monoclinic FrAm(PO4)2 (C2/m, No. 12) by r²SCAN => energy above the ground-state hull 65 meV/atom, density ρ 5.01 g/cc, formation energy with SOC -2.486 eV per atom
TlFe2Cl8 (C2/m) by r2SCAN+U+rVV10 => first-neighbor distance r(Fe–Cl) 2.16 Å, first-neighbor distance r(Tl–Cl) 2.77 Å
triclinic KC2O2N5 (P-1, No. 2) by r²SCAN => elastic constant C45 1.4 GPa, elastic constant C46 -1.4 GPa, elastic constant C56 -2.2 GPa
Rb2Zn3PtF12 (R-3m) by r²SCAN => ΔHf -2.4 eV per atom